1. hydroxylated α-cristobalite SiO2(101) with 4.9 single silanols per nm², reaction O-H* + AlMe3 → O-AlMe2* + CH4 (first ligand exchange), cell cross-section 1.63 nm² parallel to the surface: r2SCAN+rVV10 R(H-C) in the transition-state geometry, new bond 1.56 Å, R(Al-O) in the transition-state geometry, new bond 1.89 Å, d(O–H) at the TS (bond cleaved) 1.13 Å, d(Al–C) at the TS (bond cleaved) 2.09 Å, lower bound on the size of the imaginary frequency along the reaction coordinate at the TS 908 cm-1
2. aqueous oxidation of the Si-H bond of Si-H on the dimer of a nine-atom cage cut from Si(100) and capped with H (a cluster model of silicon) by HO2⁻, with 3 extra water molecules treated explicitly, 1 mol L⁻¹ etchant, oxidation via a multistep mechanism: ωB97M-V/SMD//B3LYP-D4 (remark: this method missed its lab check) G(reactant complex) − G(separated reactants) at 25 °C 15.7 kJ/mol, Gibbs energy of activation Δ‡G for TS1 measured from the isolated reactants (formation of the Si-O bond, 25 °C) 29.3 kJ/mol, ΔG(INT) vs. separated reactants (adduct, 25 °C) 14.9 kJ/mol, ΔG of the product complex vs. separated reactants (25 °C) -409.0 kJ/mol
3. polycrystalline fcc Cu conductor line with an insulating liner 0.5 nm thick, aspect ratio of 2, T = 295 K, totally diffuse walls, grain length matching line width: LAK + a Boltzmann-Landauer line model (remark: not checked against measurements; some of the line model's inputs missed their lab checks; the grain boundaries' resistance may not be converged; the grain boundaries' resistance may depend on the cell) line resistance (8 nm trench width) 1050 Ω/μm, line resistance (10 nm trench width) 533 Ω/μm, line resistance (15 nm trench width) 162 Ω/μm, line resistance (20 nm trench width) 72.2 Ω/μm, line resistance (50 nm trench width) 6.53 Ω/μm
4. alpha-Al2O3 (R-3c), interstitial N, charge 0, spin 1/2, about C1 symmetry, nucleus: Al with 5 O at 1.80 to 2.00 Å and 1 N at 2.04 Å, 2.04 Å from the atom with the most spin: r2SCAN on HSE06 geometries (remark: the isotropic part lacks core polarization) a_iso(²⁷Al) 47.6 MHz, axial part b of the aluminum-27 hyperfine interaction (A∥ = A_iso + 2b) 6.89 MHz